{"formula": "clean m-HfO2(-111)", "case": "Cl atom (in Cl3Si; bonded to Si; one of 2 alike) of the adsorbed product of the step SiCl4 → SiCl3* + Cl*, surface coverage 0.76 nm⁻²", "xc": "r²SCAN on r²SCAN+rVV10 geometries", "remark": "the product may have lower forms", "ground-state partial charge on Cl from Bader analysis [e]": -0.73, "Q_Bader of Cl (final state, incl. core-hole charge) [e]": 0.04, "increase in the adsorbate's Bader electron population with the core hole (an overestimate of the charge transfer)": 0.15, "max–min spread in initial-state Cl 2p3/2 chemical shifts among like atoms [eV]": 0.07}
{"formula": "CdTe", "case": "nearest-neighbor Cl_Te–P_Te pair, charge 0, atom: Cl with 3 Cd at 2.77 to 2.81 Å, part of the defect", "xc": "DFT-r2SCAN", "ground-state q_Bader(Cl) [e]": -0.69}